## zincblende BePo (space group F-43m)
Meep, on r2SCAN+rVV10 with the gap of HSE06 results
wire-grid polarization extinction ratio (PER) at 365 nm: 8.8 dB
wire grid polariser transmission at 365 nm: 82 %

## Rh₂SrGe₂ (space group I4/mmm), gap: HSE06, wavelength: 365, period: 100, width: 30, height: 150
an index that was given by hand results
remark: with an index that was given by hand
wire-grid polarization extinction ratio (PER) at 365 nm: 24.6 dB
wire grid polariser transmission at 365 nm: 67 %
refractive index n of the film at 365 nm: 1.72
imaginary part of the film's refractive index at 365 nm: 2.82